{"compound": "Hf₃O₈Ti", "space_group": "I4̄2m", "method": "SevenNet-0 (machine-learned potential)", "remark": "doubtful: the cell and its end members may not have kept one structure", "mixing energy relative to HfO₂ and TiO₂ in the P42/nmc structure [meV/atom]": -32.80}
{"compound": "HfTiO4", "space_group": "I41/a", "method": "SevenNet-l3i5 (machine-learned potential)", "remark": "doubtful: the cell and its end members may not have kept one structure", "mixing energy relative to HfO₂ and TiO₂ in the P42/nmc structure [meV/atom]": -56.44}